DFT results

According to r2SCAN, Ru2Ta3 (R-3m) has a density of 15.39 g/cm³, a cohesive energy of 7.64 eV/atom and a states at Fermi level of 0.711 per eV per atom.
At the r2SCAN+U+rVV10 level, molybdenum oxide trifluoride (Imm2) shows a largest atomic moment of 0.43 μB, a magnetisation of 0.00 T and a lead of parallel spins over the best other order of -13 meV per magnetic atom.
According to r2SCAN, Ti2Zr5N6H2 (R-3m) has a shear modulus of 141 GPa and a Young's modulus of 353 GPa.
At the HSE06 level, SnIn2ZnN4 (Pmn2_1) shows a highest vibration at Γ, without the longitudinal shift, in HSE06 of 655 cm⁻¹.
At the r2SCAN+rVV10 level, a (0001)-oriented surface of As2Te2Se (R-3m) shows a surface energy of 0.2 J/m2.
As measured, GaAs (F-43m) has a formation enthalpy of -71 kJ/mol, or -0.368 eV/atom (298 K). At the r2SCAN+rVV10 level, 4H-gallium monoarsenide (P6_3mc) shows an energy of formation of -0.4 eV/atom.
At the r2SCAN level, a (110)-oriented surface of orthorhombic magnesium tin nitride (remark: may be polar) shows a surface energy of 1.8 J/m2.
According to G0W0 from r2SCAN, before the exciton, ilmenite SnTiO3 has a computed band gap by G0W0, before the exciton of 2.85 eV.
According to r2SCAN, Pt3AgO6 (Cmmm) has a computed band gap of 0.0 eV.
At the r2SCAN level, a (110)-oriented surface of B2 MgLa shows a work function of 3.1 eV.
According to r2SCAN, HfSr2O4 (Pbam) has a shear modulus of 63 GPa and a Young's modulus of 161 GPa.
At the HSE06 level, CuBSe2 (Pna2_1) shows a computed band gap of 2.6 eV.
At the r2SCAN level, Hf4Ru7As6 (Im-3m) shows a density of 11.68 g/cm³, an energy above competing phases of -27 meV/atom, a cohesive energy of 5.81 eV/atom and a states at Fermi level of 0.47 per eV per atom.
At the PBEsol level, Li2CuSb (F-43m) shows a net moment of 0.0 μB/atom.
At the HSE06 level, BaN3F (P4/nmm) shows a computed band gap of 5.6 eV.
According to the bands' velocities (r2SCAN, with PBEsol's spin-orbit correction), HfB (Cmcm) (spin-orbit: if heavy) has a plasma energy in r2SCAN, with any correction for spin-orbit coupling of 5.11 eV.
According to r2SCAN, BiSnPt2 (P-6m2) has a resistivity at 300 K of a square wire 8 nm wide in r2SCAN of 21.8 μΩ cm.
At the a photodiode's simulation (drift-diffusion, with HSE06's gap and AMSET on r2SCAN's bands) level, CsGa5Sb6 (Pnn2) (wavelength: 670, thickness: 2000, diameter: 20, bias: 3, gap: HSE06, bands: semilocal) shows a photodiode bandwidth of 4.13 GHz, a quantum efficiency at 670 nm of 100 %, a bandwidth-efficiency product of 4.13 GHz and a saturation current density of 258.9 A/cm².
When AgGaTe2 (chalcopyrite, I-42d) is measured, the thermal conductivity is 1 W/(m K) (300 K). According to Boltzmann equation in r2SCAN, silver gallium ditelluride (Pna2_1) (temperature: 300) has a mean lattice thermal conductivity at 300 K by the Boltzmann equation in r2SCAN of 1.47 W/(m K), a lattice thermal conductivity in its worst direction at 300 K by the Boltzmann equation in r2SCAN of 1.31 W/(m K), a ratio of the best direction's lattice thermal conductivity to the worst's at 300 K by the Boltzmann equation in r2SCAN of 1.24, a mean width of the phonons, as a share of their frequency, at 300 K by the Boltzmann equation in r2SCAN of 2.97 % and a share of the lattice thermal conductivity that is tunnelling between modes at 300 K by the Boltzmann equation in r2SCAN of 6.03 %.
At the HSE06 level, NiScAs (F-43m) shows a computed least direct gap of 1.63 eV.
At the HSE06, of the electrons alone, at long wavelengths level, TaTiAuBaO6 (F-43m) shows a birefringence of 0.000 and a refractive index of 2.415.
According to G0W0 from r2SCAN, TaLuRa2O6 (Fm-3m) has a computed excess of the least direct gap over the band gap by G0W0, before the exciton of 0.00 eV.
At the r2SCAN level, Ir2ZrHfSb2 (P-4m2) shows an energy of formation of -1.1 eV/atom.
According to r2SCAN, Ag3In8Ga (Pm-3m) has a volume of 24 Å³/atom.